Computed values

1. Sr₂ZnP₂ [Cmc2₁], point defect Zn_Sr, site 4a at 0 0.03 0, in the growth that favours it most: r2SCAN+rVV10 with HSE06 band edges energy of defect formation with the Fermi level at the gap centre 1.26 eV
2. Mg₂Ti₃O₈ [P6₃mc], point defect Al_Mg, site 2b at 1/3 2/3 0.39, in the growth that favours it most: r2SCAN with HSE06 band edges (remark: further charges may be stable) energy of defect formation with the Fermi level at the gap centre -1.70 eV